Computed values

Task: estimate the r2SCAN ΔSCF on r2SCAN+rVV10 geometries result for a surface Zr atom (bonded to 6 O, and to C of the adsorbate; 1.6 Å below the adsorbate-free surface's top heavy atom) beside the adsorbed product of the step OH* + aniline → NHPh* + H2O on hydroxylated monoclinic ZrO2(-111), with 4.5 bridging OH per nm² (coverage 0.75 per nm²) (remark: its lab check passed, but had no case like this; its calibration, in a metal, may not carry over; the product may have lower forms; less sure for a transition metal in a compound).
Answer: Zr 3d5/2 BE (vs. E<sub>vac</sub> of the adsorbate-free surface, one-point calibration to experiment) 185.76 eV